Calculated properties

PBEsol gives ordered Si$_{0.5}$Ge$_{2.5}$N$_{4}$ (space group Pm) (remark: doubtful) an energy of formation of -0.30 eV/atom.